Simulation summary

Q: What does PBEsol give for CaRhSn in #129?
A: The bulk modulus is 65 GPa.

Task: estimate the MACE-MPA-0 (machine-learned potential) result for Zr₄Ta₄ZnAu₃ in #107.
Answer: bulk modulus 140 GPa